Simulation summary

DFT-PBEsol predicts that spinel MgLu₂S₄ has an enthalpy of formation of -1.9 eV per atom.
DFT-PBE gives LuGaAl2O6 in R3 an enthalpy of formation of -2.8 eV per atom.
PW91 predicts that tetragonal SrCaHf₂O₆ in P4/mmm, tetragonal has an enthalpy of formation of -3.4 eV per atom.
PET-OMAD-S (machine-learned potential) gives trigonal Al₆PN₅ in P31m, trigonal an enthalpy of formation of -1.2 eV per atom.
DFT-r2SCAN gives monoclinic PdCo₃GeSi₃ in Pm, monoclinic an enthalpy of formation of -0.3 eV per atom.
DFT-PBE predicts that rhombohedral VMn₂Co₆Pd₃ in R3̄m, rhombohedral has an enthalpy of formation of 0.0 eV per atom.
DFT-PBEsol gives cubic Ta₄Al₃Ru in Im3̄m, cubic an enthalpy of formation of 0.0 eV per atom.
PET-OMat-S (machine-learned potential) gives hexagonal MoNi in P6̄m2, hexagonal an enthalpy of formation of 0.1 eV per atom.
PBE+D3(BJ) gives trigonal VHfTaSe₆ in P3m1, trigonal an enthalpy of formation of -0.9 eV per atom.
DFT (LDA) predicts that Mo2Re2SSe7 in P3m1 (remark: doubtful: it includes the strain energy of another functional's geometry) has an enthalpy of formation of -0.5 eV per atom.
DFT-PBEsol predicts that trigonal GeSiCSn in P3m1, trigonal has an enthalpy of formation of 0.4 eV per atom.
DFT (LDA) predicts that rhombohedral Be₃ZnSSe₃ in R3m, rhombohedral (remark: doubtful: it includes the strain energy of another functional's geometry) has an enthalpy of formation of -0.8 eV per atom.
SevenNet-l3i5 (machine-learned potential) gives tetragonal ScYN₂ in P4/mmm, tetragonal an enthalpy of formation of -1.8 eV per atom.
PW91 predicts that Zr3Cu in Pm-3m (remark: doubtful: it includes the strain energy of another functional's geometry) has an enthalpy of formation of 0.0 eV per atom.
MACE-MPA-0 (machine-learned potential) gives NbNI in P-6m2 (remark: doubtful: it includes the strain energy of another functional's geometry) an enthalpy of formation of -0.2 eV per atom.
DFT-r2SCAN gives monoclinic Cd₃ZnSe₄ in P2₁, monoclinic an enthalpy of formation of -0.8 eV per atom.
DFT-PBEsol gives orthorhombic TaW₇ in Cmmm, orthorhombic an enthalpy of formation of 0.0 eV per atom.
DFT-PBE gives tetragonal Mn₂Co₃Ni₃ in P4mm, tetragonal an enthalpy of formation of 0.0 eV per atom.
DFT-PBEsol predicts that hexagonal Sb₂InP₃ in P6̄m2, hexagonal has an enthalpy of formation of 0.2 eV per atom.
MS2 predicts that TaSnS8 in P422 (remark: doubtful: it includes the strain energy of another functional's geometry) has an enthalpy of formation of -0.3 eV per atom.
WC gives CuBeP in P4/nmm (remark: doubtful: it includes the strain energy of another functional's geometry) an enthalpy of formation of -0.1 eV per atom.
DFT (LDA) gives monoclinic Cd₂TeS in Cm, monoclinic an enthalpy of formation of -0.5 eV per atom.
RPBE gives tetragonal K₂OsH₅Br in I4mm, tetragonal (remark: not the ground state) an enthalpy of formation of -0.3 eV per atom.
DFT-PBE predicts that hexagonal NbSeTe in P6₃mc, hexagonal (remark: doubtful: it includes the strain energy of another functional's geometry) has an enthalpy of formation of -0.6 eV per atom.